First-principles data

r²SCAN+rVV10 run on Mg₃Y₃Ir₂Zn (No. 157), La(Y), 1 of 9 replaced finished: mean density of states in a window of roughly ±0.4 eV centred on EF = 0.603 states/eV per atom
GGA-PBEsol run on rock-salt HfN (Fm-3m), Ga substituting for Hf, 1 in 16 finished: energy of substitution = 4.49 eV
r²SCAN+SOC run on SrAg₄ (No. 139), (100) slab, slab thickness = 8.6 Å (remark: doubtful) finished: mean density of states in a window of roughly ±0.2 eV centred on EF = 0.400 states/eV per atom
PET-MAD-S 1.6 (machine-learned potential) run on Sr3Zn2Sn4 (C2/m) finished: incompressibility = 36 GPa
GW (G0W0 from r²SCAN) run on InAlSb₂ (No. 115) finished: calculated largest gap near EF = 1.174 eV, calculated energy gap between occupied and unoccupied states = 1.174 eV
HSE06 run on In₄GaAlAs₆ (No. 6) finished: calculated largest gap near EF = 0.705 eV, calculated energy gap between occupied and unoccupied states = 0.705 eV
r²SCAN run on Sr₄CrMoO₈ (No. 65) finished: mean density of states in a window of roughly ±0.4 eV centred on EF = 0.191 states/eV per atom, spin polarisation of the electronic states near the Fermi level = 50.01 %, largest on-site spin moment = 2.365 μ_B
GGA-PBEsol run on Y₂SnC (No. 166), (11-20) slab, slab thickness = 7.2 Å finished: work function φ = 2.41 eV
PET-OMAD-S (machine-learned potential) run on Co3Sn7 (Im-3m), Ga substituting for Sn (7-fold site), 1 in 28 finished: energy of substitution = -0.34 eV
HSE06 run on TiTaW (No. 156), (11-20) slab, slab thickness = 9.0 Å (remark: doubtful: it includes the strain energy of another functional's geometry) finished: γ_surf = 2.68 J/m²
mBEEF run on L10 NbIr, Zr(Ir), 1 of 16 replaced (remark: doubtful: it includes the strain energy of another functional's geometry) finished: energy of substitution = 1.42 eV
HSE06 run on Hf₃Zr₄N₇ (No. 146), V(Zr)⁰ (site 2 of 2), 28 atoms per supercell, pure elements as reference (remark: doubtful: it includes the strain energy of another functional's geometry) finished: formation energy E_f = 2.07 eV
AM05 run on In2Al5As6Sb (R3m), Si substituting for As (site 3 of 6), 4.17% Si finished: calculated energy gap between occupied and unoccupied states = 0.000 eV
r²SCAN run on Pb₄SSeTe₂ (No. 8), (010) slab, slab thickness = 11.0 Å finished: E_vac − E_CBM = 3.91 eV
HSE06 run on MgC₂ (No. 136), Be(Mg), dopant: Be, 12.5% (remark: doubtful: the cell's symmetry or starting geometry may have kept it from a lower structure) finished: calculated largest gap near EF = 3.771 eV, calculated energy gap between occupied and unoccupied states = 3.771 eV
PBEsol+DMFT run on MnIr₅ (No. 10) finished: largest local d moment surviving at long times in the paramagnet = 2.333 μ_B, largest unscreened (instantaneous) d-shell local moment = 2.916 μ_B
GGA-PBEsol run on MnPd₂Ga (No. 123) finished: cell parameter a = 3.967 Å, cell length c = 3.611 Å
GGA-PBEsol run on Hf2CuIn (I4/mmm), (100) surface, 8.8 Å film finished: mean density of states in a window of roughly ±0.2 eV centred on EF = 0.875 states/eV per atom
HSE06 run on Pt5Ag3 (Cm) finished: mean density of states in a window of roughly ±0.4 eV centred on EF = 0.553 states/eV per atom
r²SCAN run on Ir₄InSe₈ (No. 119), Pt(Ir), 1 of 8 replaced finished: energy of substitution = -0.49 eV
TASK run on RbKSb2S4 (C2), (100) surface, 11.4 Å film finished: E_vac − E_CBM = 2.37 eV
RPA@r²SCAN run on MgCaO₂ (No. 59) (remark: doubtful: it includes the strain energy of another functional's geometry) finished: ΔHf = -3.06 eV/atom
r²SCAN run on YPt₅Al₂ (No. 69) finished: mean density of states in a window of roughly ±0.4 eV centred on EF = 0.223 states/eV per atom
GGA-PBEsol run on BaPd₂Au (No. 166), (11-20) slab, slab thickness = 11.6 Å finished: mean density of states in a window of roughly ±0.2 eV centred on EF = 0.401 states/eV per atom